When MgLaHg2 [Fm-3m, cubic] is calculated with RPBE, the N(E) within ~0.2 eV of E_F is 0.490 states/eV per atom and the average Fermi velocity is 7.192 10⁵ m/s.

We ran PBE+U on Pb2ZrTiO6 [P4mm, tetragonal] and found that its calculated direct band gap is 2.793 eV.

We ran GGA-PBEsol on Sc2GaAlO6 [Cm, monoclinic] (+1.2% biaxial strain in the (100) plane) and found that its calculated direct band gap is 3.794 eV.

We ran SevenNet-l3i5 (machine-learned potential) on Sr2ZrPbO6 [Pmm2] and found that its volume per atom is 15.4 Å³/atom.

We ran GFN1-xTB (tight binding) on PbSiGe6 [Amm2, orthorhombic] (+1.6% uniaxial strain along [010], other dimensions held) and found that its strain-induced change in total energy is 1.931 meV/atom and its applied uniaxial stress (σ > 0 for tension) is 1.471 GPa.

When In2PAs [P-4m2, tetragonal] is calculated with GGA-PBEsol, the volume per atom is 26.7 Å³/atom.

In experiments on unstrained TiO2 (anatase, I41/amd), the electron mass is 1 m_e (single crystal). We ran PBE+U on TiO2 [P3121] (+1% uniaxial strain along [11-20], other dimensions held) and found that its conduction-band effective mass is 1.43 m₀.

When Cu3TaSe4 [P-43m, cubic] is calculated with rSCAN, the calculated direct band gap is 2.188 eV.